Computed values

We ran PBEsol (partly with r2SCAN force constants) + T-matrix and Boltzmann transport on O on Sb's site in AlSb (F-43m) (charge +1, O relaxed off the site, no free-carrier scattering, 1e20 defects/cm³) (remark: the same calculation in r2SCAN missed its lab check on dopants that give free carriers; the defect's scattering is probably a little low) and found that its mean phonon-defect scattering rate (0.5 THz) is 0.71 ns⁻¹, its mean phonon-defect scattering rate (1 THz) is 19 ns⁻¹, its mean phonon-defect scattering rate (1.5 THz) is 110 ns⁻¹, its mean phonon-defect scattering rate (2 THz) is 110 ns⁻¹ and its mean phonon-defect scattering rate (3 THz) is 200 ns⁻¹. When Cl transfer to the surface (SiH2Cl2* → SiH2Cl* + Cl*) on the Si-terminated CoSi2(111) slab with a preadsorbed Co layer of 5.4 atoms nm⁻² (A = 1.12 nm²) is calculated with rev-vdW-DF2 (remark: this method missed its lab check on clean surfaces' barriers; the barrier may be far too high, as the path may not begin at the reactant's lowest pose; the program warned about an electronic state; the clean surface was searched harder than the layer; it binds differently on the clean surface), the energy of the transition state less that on the clean surface, both relative to the gas is -1.00 eV. We ran r2SCAN+rVV10 on rescaled r2SCAN geometries on O_i in WN (No. 221) (ground-state site, O displaces host N from its site, 4-fold W coordination, ejected N off the lattice, O supplied by H2O, H2 released) (remark: not checked against measurements; the lowest interstitial has a host atom off its site, which may take a high barrier to reach; in the undisturbed crystal it would dissolve less, bind to vacancies much more strongly and perhaps move faster) and found that its solution energy (without zero-point energy) is 0.22 eV and its solution energy (with zero-point energy from r2SCAN) is 0.00 eV. When Cl on O's site next to Ga on Al's site in α-Al2O3 (R-3c) (charge +2, spin 1/2, about C1 symmetry, nucleus: Al with 6 O at 1.81 to 2.02 Å, 1.86 Å from the atom with the most spin) is calculated with HSE06 (remark: the isotropic part lacks core polarization), the isotropic ²⁷Al hyperfine coupling a is -27.6 MHz and the axial ²⁷Al hyperfine coupling b (A∥ = a + 2b) is 0.83 MHz.